First-principles data

We ran DFT-HSE06 on a (110) slab of Fe₃Mn₃Ni₄ (P4/mmm) (film 3.5 angstroms in thickness) (remark: doubtful: it includes the strain energy of another functional's geometry) and found that its surface energy is 1.0 J/m2.

We ran DFT-HSE06 on Sb₃Te₂ (R3̄m) and found that its density of states within about 0.2 eV of the Fermi level is 0.462 states/eV per atom.

When TaGe (F-43m) is calculated with DFT (LDA), the density of states within about 0.4 eV of the Fermi level is 0.850 states/eV per atom.

When As_Sn (site 2 of 2) in Si₃Sn (P4̄m2) (1 of 6 replaced) is calculated with DFT-r2SCAN, the substitution energy is 0.1 eV.

We ran DFT-PBEsol on a neutral Nb vacancy (site 3 of 3) in ZrNb5N6 (P-6m2) (48-atom cell) and found that its density of states within about 0.4 eV of the Fermi level is 0.292 states/eV per atom.

We ran DFT-PBEsol on a (110) film of CoGaGe (roughly 10 angstroms thick, using the ordered phase's crystallographic axes) and found that its lattice constant a is 3.940 Å, its lattice constant b is 5.572 Å, its mean distance to the nearest neighbour is 2.388 Å and its height between the outermost atoms is 7.911 Å.

We ran DFT-PBEsol on AlCo₆Fe₅ (Immm) (remark: without LO-TO splitting) and found that its highest zone-center phonon is 367 cm-1.

When a (11-20) film of BrCuO₂ (film thickness ~9 Å, plane indexed on the ordered lattice, Ni replacing the outermost Cu atoms) is calculated with DFT-PBEsol, the magnetic moment is 0.2 μB/atom.

When Ga₃RhTi₂ (P6₃/mmc) is calculated with DFT-PBEsol, the density of states within about 0.4 eV of the Fermi level is 0.589 states/eV per atom.

We ran DFT-r2SCAN on a (100) slab of CaNRhSi (P4/nmm) (film 3.9 angstroms in thickness) and found that its ionization potential is 3.4 eV.

We ran DFT-HSE06 on a (001) slab of Au₂PdSn₂ (C2/c) (film 13.1 angstroms in thickness) (remark: doubtful: it includes the strain energy of another functional's geometry) and found that its surface energy is 0.8 J/m2.

When neutral v_In in InNi₂PdSb (P3m1) (supercell size: 30 atoms) is calculated with DFT-r2SCAN, the mean outward shift of the defect site's first shell of neighbours is 0.028 Å and the largest shift of a host atom is 0.199 Å.

When Nb_Ti in BaSe₄SrTi (P2₁/m) (1 of 4 replaced) is calculated with PBEsol+SOC, the net spin moment of the cell is 0.991 μB, the largest spin moment on one atom is 0.528 μB and the largest orbital moment on one atom, in size is 0.035 μB.

We ran r²SCAN+SOC on the (11-20) surface of Ta2WN3 (P-6m2) (4.4 Å film) and found that its work function is 4.2 eV.

When a (001) slab of BiMg₆Sn₅ (Immm) (film 14.5 angstroms in thickness) is calculated with DFT (LDA) (remark: doubtful: it includes the strain energy of another functional's geometry), the surface energy is 0.6 J/m2.

We ran PET-OMat-S+D3(BJ) (machine-learned potential) on Bi_As (3-fold site) in diarsenic tritelluride (P1̄) (1 of 20 replaced) and found that its substitution energy is -0.3 eV.

When a sheet of NaCN₄H₃O (Pmma) (1-layer slab) is calculated with r²SCAN+D3(BJ) (remark: doubtful), the hole mass (harmonic mean over directions) is 1.865 m_e.

When the (100) surface of CsCdAs (P4/nmm) (13.8 Å film) is calculated with r²SCAN+rVV10, the electron affinity is 2.2 eV.

We ran DFT-PBEsol on Cd_Mo in cubic BaMoO₃ (1 of 8 replaced) (remark: doubtful) and found that its substitution energy is 2.6 eV.

We ran DFT-r2SCAN on Ba3MgAg2 (P4/mmm) and found that its density of states within about 0.2 eV of the Fermi level is 1.002 states/eV per atom.

When Pt_Ni (site 3 of 5) in Cu₅Ni₇ (Pmm2) (1 of 21 replaced) is calculated with r²SCAN+rVV10, the density of states within about 0.4 eV of the Fermi level is 0.870 states/eV per atom, the spin polarisation near the Fermi level is -61.26 %, the net spin moment of the cell is 12.02 μB and the largest spin moment on one atom is 0.706 μB.

When As₂SSc₈Se₅ (Immm) is calculated with DFT-r2SCAN, the density is 4.809 g/cm³, the mean distance to the nearest neighbour is 2.693 Å, the lattice constant a is 7.701 Å, the lattice constant b is 7.707 Å, the lattice constant c is 10.90 Å and the mean distance from Se to its 6 nearest neighbours is 2.740 Å.

When BaInO₃ (Pm3̄m) is calculated with DFT-r2SCAN, the density of states within about 0.4 eV of the Fermi level is 0.880 states/eV per atom.

We ran DFT-HSE06 on a (010) slab of SScSe (P1̄) (film 9.6 angstroms in thickness) and found that its surface energy is 0.2 J/m2.